Computed values

Boltzmann equation in r²SCAN, with Ce's mass set to 40 predicts that trigonal CeGaO6Sb (P312, trigonal) (temperature: 300, grain: 20, mass of: Ce, mass: 40.0) has a mean lattice thermal conductivity in grains of 20 nm at 300 K by the Boltzmann equation in r2SCAN, with one element's mass changed of 4.37 W/(m K). Boltzmann equation in r²SCAN, with Te's mass set to 79 predicts that cubic Ca4S3Te (Pm-3m, cubic) (temperature: 300, grain: 20, mass of: Te, mass: 79.0) has a mean lattice thermal conductivity in grains of 20 nm at 300 K by the Boltzmann equation in r2SCAN, with one element's mass changed of 2.61 W/(m K). Boltzmann equation in r²SCAN, with Hf's mass set to 122 gives trigonal HfNdO6Sb (P312, trigonal) (temperature: 300, grain: 20, mass of: Hf, mass: 122.0) a mean lattice thermal conductivity in grains of 20 nm at 300 K by the Boltzmann equation in r2SCAN, with one element's mass changed of 3.01 W/(m K). Boltzmann equation in r²SCAN, with P's mass set to 65.4 gives Zn2PN3 (Cmc21) (temperature: 300, grain: 20, mass of: P, mass: 65.4) a mean lattice thermal conductivity in grains of 20 nm at 300 K by the Boltzmann equation in r2SCAN, with one element's mass changed of 4.49 W/(m K). Boltzmann equation in r²SCAN, with Hg's mass set to 112.4 predicts that tetragonal CdHg2MgTe4 (I-42m, tetragonal) (temperature: 300, grain: 20, mass of: Hg, mass: 112.4) has a mean lattice thermal conductivity in grains of 20 nm at 300 K by the Boltzmann equation in r2SCAN, with one element's mass changed of 0.52 W/(m K). Boltzmann equation in r²SCAN, with Al's mass set to 69.7 gives tetragonal Al2CS (I-42d, tetragonal) (temperature: 300, grain: 20, mass of: Al, mass: 69.7) a mean lattice thermal conductivity in grains of 20 nm at 300 K by the Boltzmann equation in r2SCAN, with one element's mass changed of 6.76 W/(m K). Boltzmann equation in r²SCAN, with Ca's mass set to 87.6 gives trigonal As2CaMg2 (P-3m1, trigonal) (temperature: 300, grain: 20, mass of: Ca, mass: 87.6) a mean lattice thermal conductivity in grains of 20 nm at 300 K by the Boltzmann equation in r2SCAN, with one element's mass changed of 2.48 W/(m K). Boltzmann equation in r²SCAN, with Te's mass set to 31 predicts that stannite Cu2SiTe4Zn (I-42m, tetragonal) (temperature: 300, grain: 20, mass of: Te, mass: 31.0) has a mean lattice thermal conductivity in grains of 20 nm at 300 K by the Boltzmann equation in r2SCAN, with one element's mass changed of 1.53 W/(m K). Boltzmann equation in r²SCAN+rVV10, with Zn's mass set to 112.4 predicts that monoclinic AgGaSe4Zn2 (Cm, monoclinic) (temperature: 300, grain: 20, mass of: Zn, mass: 112.4) has a mean lattice thermal conductivity in grains of 20 nm at 300 K by the Boltzmann equation in r2SCAN, with one element's mass changed of 0.74 W/(m K). Boltzmann equation in r²SCAN, with Mg's mass set to 65.4 predicts that tetragonal MgS5Zn4 (I-4, tetragonal) (temperature: 300, grain: 20, mass of: Mg, mass: 65.4) has a mean lattice thermal conductivity in grains of 20 nm at 300 K by the Boltzmann equation in r2SCAN, with one element's mass changed of 3.81 W/(m K). Boltzmann equation in r²SCAN, with Mg's mass set to 195.1 predicts that monoclinic Au2MgO4Pt (P2/m, monoclinic) (temperature: 300, grain: 20, mass of: Mg, mass: 195.1) has a mean lattice thermal conductivity in grains of 20 nm at 300 K by the Boltzmann equation in r2SCAN, with one element's mass changed of 5.21 W/(m K). Boltzmann equation in r²SCAN, with Zn's mass set to 28.1 gives BeZnSi2P4 (I-4) (temperature: 300, grain: 20, mass of: Zn, mass: 28.1) a mean lattice thermal conductivity in grains of 20 nm at 300 K by the Boltzmann equation in r2SCAN, with one element's mass changed of 7.81 W/(m K). Boltzmann equation in r²SCAN, with In's mass set to 69.7 predicts that In2O3 (Pbcn) (temperature: 300, grain: 20, mass of: In, mass: 69.7) has a mean lattice thermal conductivity in grains of 20 nm at 300 K by the Boltzmann equation in r2SCAN, with one element's mass changed of 4.52 W/(m K). Boltzmann equation in r²SCAN, with Be's mass set to 65.4 gives Zn3BeO4 (I-42m) (temperature: 300, grain: 20, mass of: Be, mass: 65.4) a mean lattice thermal conductivity in grains of 20 nm at 300 K by the Boltzmann equation in r2SCAN, with one element's mass changed of 6.23 W/(m K). Boltzmann equation in r²SCAN, with Si's mass set to 72.6 predicts that triclinic Ga2O5Si (P-1, triclinic) (temperature: 300, grain: 20, mass of: Si, mass: 72.6) has a mean lattice thermal conductivity in grains of 20 nm at 300 K by the Boltzmann equation in r2SCAN, with one element's mass changed of 2.88 W/(m K). Boltzmann equation in r²SCAN, with Ag's mass set to 197 gives AgInTe2 (I-42d) (temperature: 300, grain: 20, mass of: Ag, mass: 197.0) a mean lattice thermal conductivity in grains of 20 nm at 300 K by the Boltzmann equation in r2SCAN, with one element's mass changed of 0.40 W/(m K). Boltzmann equation in r²SCAN, with Be's mass set to 65.4 gives tetragonal BeS4Zn3 (I-42m, tetragonal) (temperature: 300, grain: 20, mass of: Be, mass: 65.4) a mean lattice thermal conductivity in grains of 20 nm at 300 K by the Boltzmann equation in r2SCAN, with one element's mass changed of 3.49 W/(m K). Boltzmann equation in r²SCAN+rVV10, with Be's mass set to 65 predicts that kesterite BeCu2Se4Sn (temperature: 300, grain: 20, mass of: Be, mass: 65.0) has a mean lattice thermal conductivity in grains of 20 nm at 300 K by the Boltzmann equation in r2SCAN, with one element's mass changed of 1.56 W/(m K). Boltzmann equation in r²SCAN, with Cd's mass set to 65.4 gives tetragonal Cd2CuGaSe4 (I-42m, tetragonal) (temperature: 300, grain: 20, mass of: Cd, mass: 65.4) a mean lattice thermal conductivity in grains of 20 nm at 300 K by the Boltzmann equation in r2SCAN, with one element's mass changed of 1.32 W/(m K). Boltzmann equation in r²SCAN, with In's mass set to 45 gives hexagonal InGaO3 (P63/mmc) (temperature: 300, grain: 20, mass of: In, mass: 45.0) a mean lattice thermal conductivity in grains of 20 nm at 300 K by the Boltzmann equation in r2SCAN, with one element's mass changed of 8.51 W/(m K). Boltzmann equation in r²SCAN, with Tm's mass set to 60.4 gives TmVO4 (I41/amd) (temperature: 300, grain: 20, mass of: Tm, mass: 60.4) a mean lattice thermal conductivity in grains of 20 nm at 300 K by the Boltzmann equation in r2SCAN, with one element's mass changed of 5.03 W/(m K). Boltzmann equation in r²SCAN, with Si's mass set to 74.9 gives ZrSiO4 (I41/amd) (temperature: 300, grain: 20, mass of: Si, mass: 74.9) a mean lattice thermal conductivity in grains of 20 nm at 300 K by the Boltzmann equation in r2SCAN, with one element's mass changed of 7.55 W/(m K). Boltzmann equation in r²SCAN, with Se's mass set to 35 gives cubic HfSe8Sr6 (Fm-3m, cubic) (temperature: 300, grain: 20, mass of: Se, mass: 35.0) a mean lattice thermal conductivity in grains of 20 nm at 300 K by the Boltzmann equation in r2SCAN, with one element's mass changed of 1.33 W/(m K). Boltzmann equation in r²SCAN, with Be's mass set to 112 predicts that Ag2BeSnS4 (I-4) (temperature: 300, grain: 20, mass of: Be, mass: 112.0) has a mean lattice thermal conductivity in grains of 20 nm at 300 K by the Boltzmann equation in r2SCAN, with one element's mass changed of 0.65 W/(m K). Boltzmann equation in r²SCAN+rVV10, with Mg's mass set to 6 predicts that NaCl-type magnesium selenide (temperature: 300, grain: 20, mass of: Mg, mass: 6.0) has a mean lattice thermal conductivity in grains of 20 nm at 300 K by the Boltzmann equation in r2SCAN, with one element's mass changed of 4.59 W/(m K). Boltzmann equation in r²SCAN, with Mg's mass set to 65.4 predicts that Mg3ZnS4 (P-43m) (temperature: 300, grain: 20, mass of: Mg, mass: 65.4) has a mean lattice thermal conductivity in grains of 20 nm at 300 K by the Boltzmann equation in r2SCAN, with one element's mass changed of 4.36 W/(m K). Boltzmann equation in r²SCAN, with Mg's mass set to 65.4 predicts that wurtzite-derived magnesium germanium nitride (temperature: 300, grain: 20, mass of: Mg, mass: 65.4) has a mean lattice thermal conductivity in grains of 20 nm at 300 K by the Boltzmann equation in r2SCAN, with one element's mass changed of 8.19 W/(m K).